First-principles data

Formula	Case	Method	Remark	Lower principal in-plane strain from the bulk's lattice (positive if tensile) [%]	Higher principal in-plane strain from the bulk's lattice (positive if tensile) [%]	Energy gained by relaxing the in-plane lattice [meV per cation]
substrate-free film of 8 cation planes cut parallel to (100) from a halite-type MgO crystal (Fm-3m)	in-plane lattice relaxed, with areas as cut, bare	r2SCAN+rVV10	not checked against measurements	-1.04	-1.03	5.1
free-standing (-201) nanosheet of β-Ga$_2$O$_3$ (C2/m) containing 6 layers of cations	indexed on a 12.2 × 3.0 × 5.8 Å cell, in-plane lattice relaxed, with areas as cut, bare	r2SCAN+rVV10	not checked against measurements	0.78	0.97	3.5
a free-standing (112) film of 8 cation layers cut from tetragonal (P42/nmc) ZrO2	indexed on a 3.6 × 3.6 × 5.2 Å cell, in-plane lattice relaxed, with areas as cut, bare	r2SCAN+rVV10	not checked against measurements; the film left that phase as it relaxed, and what it became depends on the search	-7.40	2.60	118.6
free-standing (010) slab of antipolar orthorhombic (Pbca) Hf$_{0.5}$Zr$_{0.5}$O$_2$ with 6 cation layers	indexed on a 10.0 × 5.2 × 5.1 Å cell, Hf and Zr in alternate planes, in-plane lattice relaxed, with areas as cut, bare	r2SCAN+rVV10	not checked against measurements	0.11	1.16	4.7
freestanding (001)-oriented tetragonal HfO$_2$ (P42/nmc) thin film with a thickness of 8 cation layers	indexed on a 3.6 × 3.6 × 5.2 Å cell, in-plane lattice relaxed, with areas as cut, bare	r2SCAN+rVV10	not checked against measurements; the film left that phase as it relaxed, and what it became depends on the search	-6.10	7.32	113.6
unsupported (110) slab of rutile GeO$_2$ (space group P42/mnm) containing 4 cation layers	in-plane lattice relaxed, with areas as cut, bare	r2SCAN+rVV10	not checked against measurements	-1.59	1.02	12.4